Calculated properties

Task: estimate the OFR2 result for Mg2Al (space group P21/m).
Answer: enthalpy of formation 0.04 eV per atom